Zr3Pb2CaO9 (P4mm), ε_biax = -1.5% in the (001) plane; DFT (PBEsol); lattice parameter a: 4.027 Å; lattice parameter c: 13.09 Å; calculated density: 6.824 g/cm^3; mean nearest-neighbour distance: 2.103 Å; distance from calcium to the closest atom in its first coordination shell: 2.378 Å; maximum first-shell Ca–neighbour separation r_max: 2.378 Å
Hf2SrBaO6 (Fm-3m); MACE-MPA-0 (machine-learned potential) (remark: without LO-TO splitting); highest-frequency Γ mode without LO–TO splitting: 794 cm-1
Cr8Ba3KAs8 (P-1); DFT (PBE); ΔEf: -0.45 eV/atom
LiInO (P4/mmm), ε_biax = -0.75% in the (001) plane; DFT (LDA); average DOS within approximately ±0.2 eV of the Fermi level: 0.141 states/eV per atom; energy difference ΔE with respect to the unstrained lattice: 0.764 meV per atom; avg. in-plane stress (+ = tension): -1.395 GPa
GaAlIn3Y3N8 (Cm), uniaxial strain ε = +1.2% along [001]; PET-OMAD-S (machine-learned potential); mean atomic volume: 12.4 A^3/atom
AlGaInSb3 (Imm2); DFT (r2SCAN); calculated Eg: 0.63 eV
Ag2FBr (P4/nmm); DFT (PBE) (remark: doubtful); calculated Eg: 0.62 eV
Zn5HgS4Se2 (Cm), ε_biax = +0.5% in the (001) plane; DFT (r2SCAN); mean atomic volume: 21.7 A^3/atom